First-principles data

| Formula | Symmetry | System | Method | Remark | Result | observed |
|---|---|---|---|---|---|---|
| hafnium germanate | Cmmm, #65 | neutral point defect Vac$_{\mathrm{Ge}}$, simulation box of 24 atoms | GGA-PBE | - | mean outward NN displacement Δr around the defect 0.290 Å; maximum host-atom displacement Δr$_{max}$ 0.645 Å | - |
| gallium(II) sulfide | - | point defect Fe$_{\mathrm{Ga}}$ in a sheet, 1 of 18 replaced | GGA-PBE | - | lattice parameter along the a axis 3.651 Å; geometric thickness (center to center of the outermost atoms) 4.678 Å; average of the 4 shortest interatomic distances from the doping site 2.346 Å; per-atom area change ΔA/A$_0$ 0.319 % | - |
| Pd2NiIr5Si8 | Cm | - | GGA-PBE | doubtful: it includes the strain energy of another functional's geometry | formation energy referenced to the Pm phases of PdNi$_3$Si$_4$ and PdIr$_3$Si$_4$ -20.28 meV atom⁻¹ | - |
| D022-TiGa$_3$(100) | - | 5.6 Å thick film | LDA | - | density of states within about 0.2 eV of the Fermi energy 0.829 states/eV per atom | - |
| TaMoS$_3$Se | P3m1, #156 | neutral point defect Vac$_{\mathrm{S}}$ (site 2 of 3), simulation box of 24 atoms | PBE+D3(BJ) | - | density of states within about 0.4 eV of the Fermi energy 0.419 states/eV per atom | - |
| rhombohedral tungsten disulfide | - | two-dimensional crystal, 4-layer slab | HSE06@PBE | doubtful | electron affinity 3.59 eV | - |
| Nb$_3$W$_3$C$_5$ | Cm, #8 | - | r²SCAN | - | density of states within about 0.4 eV of the Fermi energy 0.381 states/eV per atom | - |
| YRu$_2$Si$_2$ | I4/mmm, #139 | neutral point defect Ru$_{\mathrm{i}}$, pure-element reservoirs, 25-atom supercell | PET-MAD-S 1.6 (machine-learned potential) | - | E$_{form}$ 3.06 eV | - |
| WMoSTe$_3$ | P3m1, #156 | neutral point defect Vac$_{\mathrm{Te}}$ (site 3 of 3), simulation box of 24 atoms | rev-vdW-DF2 | - | mean outward NN displacement Δr around the defect -0.019 Å; maximum host-atom displacement Δr$_{max}$ 0.053 Å | - |
| half-Heusler ScPdSb(110) | - | 4.4 Å thick film | BLYP | - | ionization potential (IP) 3.72 eV | - |
| MoGeSi | I4mm, #107 | neutral point defect Ge$_{\mathrm{Mo}}$, pure-element reservoirs, 27-atom supercell | GGA-PBE | - | E$_{form}$ 4.52 eV | - |
| Li$_2$TaNbO$_6$ | R3, #146 | - | GGA-PBE | - | formation energy referenced to the R3c phases of LiTaO$_3$ and LiNbO$_3$ 2.261 meV atom⁻¹ | - |
| eta2-AlCu | C2/m | (100) surface, 18.7 Å film | GGA-PBEsol | - | workfunction 3.99 eV | - |
| SnSi$_2$Ge$_3$(100) | I$\bar{4}$m2, #119 | 8.1 Å film with H-terminated surfaces | r²SCAN | - | computed direct band gap 1.074 eV | - |
| L12 MnPt$_3$(111) | Pm$\bar{3}$m, #221 | 11.3 Å thick film | GGA-PBEsol | - | workfunction 5.30 eV | - |
| NaLi$_3$H$_8$N$_4$ | I$\bar{4}$, #82 | neutral point defect Vac$_{\mathrm{Li}}$ (6-fold site), simulation box of 32 atoms | r2SCANh | - | computed largest gap near E$_F$ 1.767 eV; computed ε(lowest unoccupied) − ε(highest occupied) 1.486 eV; total spin moment m$_s$ of the cell 1 Bohr magnetons; maximum local spin moment 0.366 Bohr magnetons | - |
| InSc$_3$O$_6$ | R3, #146 | - | LDA | doubtful: it includes the strain energy of another functional's geometry | ΔE$_f$ -3.37 eV atom⁻¹ | - |
| Ag$_5$Pb$_2$O$_6$ | P$\bar{3}$1m, #162 | - | GGA-PBEsol | - | density of states within about 0.4 eV of the Fermi energy 0.109 states/eV per atom | - |
| Mo$_3$SSe$_5$ | Cm, #8 | two-dimensional crystal, 2-layer slab | PBE+D3(BJ) | - | average nearest-neighbor distance 2.484 Å; geometric thickness (center to center of the outermost atoms) 9.729 Å; average spacing between adjacent layers 6.324 Å | - |
| Ti$_3$W$_3$Al$_2$C$_4$ | P$\bar{3}$m1, #164 | - | GGA-PBEsol | - | density of states within about 0.4 eV of the Fermi energy 0.355 states/eV per atom | - |
| BaSeS | Cc, #9 | - | GGA-PBE | - | min. internuclear distance 2.293 Å | - |
| HfZrN2 | P4/mmm | neutral Zr-on-Hf antisite, under -0.8% of biaxial strain in the (001) plane, 32-atom cell | GGA-PBEsol | - | mean outward NN displacement Δr around the defect 0.036 Å; maximum host-atom displacement Δr$_{max}$ 0.038 Å | - |
| InGaP$_2$ | R3m, #160 | point defect Ge$_{\mathrm{P}}$ (next to 1 Ga and 3 In), 25% Ge doping | HSEsol | - | computed ε(lowest unoccupied) − ε(highest occupied) 0.000 eV | - |
| rutile ZnF2 | P42/mnm | - | LDA | - | ΔE$_f$ -2.61 eV atom⁻¹ | formation enthalpy -736.4 kJ/mol (298 K) |